Q: What does DFT (PBEsol) give for a single Al adatom at a B step (with a triangular microfacet) of Pt(111) (remark: the same calculation in r2SCAN+rVV10 missed its lab check on metal adatoms)?
A: The energy change on adsorbing a free atom at the step's foot (negative if bound) is -6.009 eV.

Task: estimate the DFT (r2SCAN) result for an In atom (bonded to 6 O at 2.07 to 2.32 Å) in non-crystalline In–Ga–Zn oxide with [In]:[Ga]:[Zn] = 1:3:2 (defect-free quenched configuration #8) (remark: such values missed their lab check, which had only other elements; a learned potential made the glass).
Answer: ¹¹⁵In quadrupolar coupling constant C_Q -195 MHz and quadrupole asymmetry parameter η 0.78